## AlB2 (P6/mmm), +0.5% strain applied along the [0001] axis
HSE results
density of states within about 0.2 eV of the Fermi energy: 0.109 states/eV per atom
strain-induced change in total energy: 0.284 meV atom⁻¹
longitudinal stress in uniaxial tension (+) or compression (−): 2.002 GPa

## Os2B3 (P63/mmc)
GGA-PBEsol results
density of states within about 0.2 eV of the Fermi energy: 0.188 states/eV per atom
G_Hill: 214.7 GPa
isotropic Young's modulus in the Voigt–Reuss–Hill (VRH) scheme: 538.3 GPa
C11: 562.7 GPa
C12: 212.9 GPa
C13: 219.1 GPa

## NiAs-type SnIr
HSE results
density of states within about 0.2 eV of the Fermi energy: 0.300 states/eV per atom
mean Fermi velocity ⟨vF⟩: 10.44 10⁵ m/s

## B1 HfN, -2.4% strain applied along the [111] axis
HSE results
density of states within about 0.2 eV of the Fermi energy: 0.250 states/eV per atom
mean Fermi velocity ⟨vF⟩: 12.72 10⁵ m/s
strain-induced change in total energy: 6.849 meV atom⁻¹
longitudinal stress in uniaxial tension (+) or compression (−): -8.353 GPa